According to r2SCAN+rVV10, a shorted capacitor of wurtzite Al0.67Sc0.33N (0001) on Ti-ended TiN(111) and under Ru(0001) (8 cation planes thick, ordered alloy with zigzag chains of the rarer cation, rock-salt TiN and hcp Ru strained to fit the film, abrupt single-domain model, polarized away from the top interface) (remark: not checked against measurements) has a mean out-of-plane polar shift between the cation and anion sublattices in the bulk of 0.50 angstrom.

According to r2SCAN+rVV10, a metal-ferroelectric-metal stack of (001)-oriented P4mm PbTiO₃ and Cu(001) electrodes at zero bias (17 cation planes thick, ending in PbO, fcc Cu strained to fit the film, abrupt single-domain model) (remark: not checked against measurements) has a mean out-of-plane polar shift between the cation and anion sublattices in the bulk of 0.41 angstrom.

According to r2SCAN+rVV10, a shorted ferroelectric capacitor of (001)-oriented ZrO₂ (space group Pca2_1) with NiO₂-terminated LaNiO₃(001) electrodes (8 cation planes thick, cubic perovskite LaNiO3 strained to fit the film, abrupt single-domain model, polarization counted from cubic fluorite) (remark: not checked against measurements) has a mean out-of-plane polar shift between the cation and anion sublattices in the bulk of 0.29 angstrom.

According to r2SCAN+rVV10, a w-Al₀.₆₇Sc₀.₃₃N(0001) capacitor (Al(111) electrodes, shorted, V = 0) (8 cation planes thick, ordered alloy with zigzag chains of the rarer cation, fcc Al strained to fit the film, abrupt single-domain model, with 1/3 H added for each outermost cation at its top interface, polarized away from the top interface) (remark: not checked against measurements) has a mean out-of-plane polar shift between the cation and anion sublattices in the bulk of 0.50 angstrom.

At the r2SCAN+rVV10 level, a metal-ferroelectric-metal stack of (001)-oriented P4mm KNbO₃ and Al(001) electrodes at zero bias (16 cation planes thick, ending in NbO2 below and KO above, fcc Al strained to fit the film, abrupt single-domain model, polarized toward the top interface) (remark: not checked against measurements) shows a mean out-of-plane polar shift between the cation and anion sublattices in the bulk of 0.14 angstrom.

According to r2SCAN+rVV10, a wurtzite-type ZnO(0001) capacitor with Ta-terminated TaN(111) electrodes at zero bias (8 cation planes thick, rock-salt TaN strained to fit the film, single domain) (remark: not checked against measurements) has a mean out-of-plane polar shift between the cation and anion sublattices in the bulk of 0.63 angstrom.

At the r2SCAN+rVV10 level, a shorted capacitor of wurtzite AlN (0001) between Ti-ended TiN(111) electrodes (6 cation planes thick, rock-salt TiN strained to fit the film, abrupt single-domain model) (remark: not checked against measurements) shows a mean out-of-plane polar shift between the cation and anion sublattices in the bulk of 0.59 angstrom.

At the r2SCAN+rVV10 level, a shorted metal-ferroelectric-metal structure of Pca2_1 Hf₀.₅Zr₀.₅O₂(001) with Ti-terminated TiN(111) as top and bottom electrodes (6 cation planes thick, ordered alloy, rock-salt TiN strained to fit the film, abrupt single-domain model, polarization counted from cubic fluorite) (remark: not checked against measurements; the film became distorted at an interface) shows a mean out-of-plane polar shift between the cation and anion sublattices in the bulk of 0.29 angstrom.

At the r2SCAN+rVV10 level, an MFM capacitor at V = 0 (film: Pca21 ZrO₂ (001), both electrodes: W (110)) (4 cation planes thick, bcc W strained to fit the film, abrupt single-domain model, polarization counted from cubic fluorite) (remark: not checked against measurements) shows a mean out-of-plane polar shift between the cation and anion sublattices in the bulk of 0.29 angstrom.

At the r2SCAN+rVV10 level, an MFM capacitor at V = 0 (film: Pca21 Hf₀.₅Zr₀.₅O₂ (001), both electrodes: Mo (111)) (8 cation planes thick, ordered alloy, bcc Mo strained to fit the film, abrupt single-domain model, polarization counted from cubic fluorite) (remark: not checked against measurements) shows a mean out-of-plane polar shift between the cation and anion sublattices in the bulk of 0.29 angstrom.

According to r2SCAN+rVV10, a shorted capacitor of wurtzite Al0.67Sc0.33N (0001) on Ti-ended TiN(111) and under Al(111) (8 cation planes thick, ordered alloy with zigzag chains of the rarer cation, rock-salt TiN and fcc Al strained to fit the film, abrupt single-domain model, polarized toward the top interface) (remark: not checked against measurements) has a mean out-of-plane polar shift between the cation and anion sublattices in the bulk of 0.50 angstrom.

According to r2SCAN+rVV10, a shorted metal-ferroelectric-metal structure of Pca2_1 Hf₀.₅Zr₀.₅O₂(001) with N-terminated TaN(111) as top and bottom electrodes (8 cation planes thick, ordered alloy, rock-salt TaN strained to fit the film, abrupt single-domain model, polarization counted from cubic fluorite, polarity named as it started) (remark: not checked against measurements) has a mean out-of-plane polar shift between the cation and anion sublattices in the bulk of 0.29 angstrom.

According to r2SCAN+rVV10, a wurtzite-type GaN(0001) capacitor with O-terminated IrO₂(101) electrodes at zero bias (8 cation planes thick, rutile IrO2 strained to fit the film, single domain) (remark: not checked against measurements) has a mean out-of-plane polar shift between the cation and anion sublattices in the bulk of 0.64 angstrom.

At the r2SCAN+rVV10 level, a wurtzite-type Al₀.₆₇Sc₀.₃₃N(0001) capacitor with Ti-terminated TiN(111) electrodes at zero bias (8 cation planes thick, ordered alloy with zigzag chains of the rarer cation, rock-salt TiN strained to fit the film, abrupt single-domain model, with 2/3 N added for each outermost cation at its top interface, polarized away from the top interface) (remark: not checked against measurements) shows a mean out-of-plane polar shift between the cation and anion sublattices in the bulk of 0.50 angstrom.

At the r2SCAN+rVV10 level, a w-Zn₀.₆₇Mg₀.₃₃O(0001) capacitor (Al(111) electrodes, shorted, V = 0) (8 cation planes thick, ordered alloy with zigzag chains of the rarer cation, fcc Al strained to fit the film, single domain) (remark: not checked against measurements) shows a mean out-of-plane polar shift between the cation and anion sublattices in the bulk of 0.61 angstrom.